First-principles data

Within r²SCAN, the (11-23) surface of O1 Zr3 (space group R-3c, No. 167) is found to have a work function of 3.7 eV.
The (20-1) surface of Ru1 Sc3 Si3 (space group C2/m, No. 12) was studied in r²SCAN, where its work function equals 3.0 eV.
The (110) surface of Fe5 Ni2 (space group I4/mmm, No. 139) was studied in r²SCAN, where its work function equals 4.8 eV.
The (010) surface of O1 Rh1 Zr3 (space group Cmcm, No. 63) was studied in r²SCAN+rVV10, where its work function equals 3.7 eV.
The (103) surface of TiVW2 (space group Immm) was studied in r²SCAN, where its work function equals 3.8 eV.
The (001) surface of Co4 Fe5 Ge1 (space group C2/m, No. 12) was studied in r²SCAN, where its work function equals 4.6 eV.
Within r²SCAN, the (10-17) surface of ZrFe3 (space group R-3m) is found to have a work function of 4.0 eV.
Within r²SCAN, the (110) surface of Ca1 Cu1 Ge2 (space group Cmcm, No. 63) is found to have a work function of 3.1 eV.